SrAgTeI in R-3m was studied in r²SCAN+rVV10, where its exfoliation energy equals 10.9 meV/Å², its exfoliation energy equals 26 meV/atom, its layer ionisation energy equals 5.67 eV and its layer electron affinity equals 3.38 eV.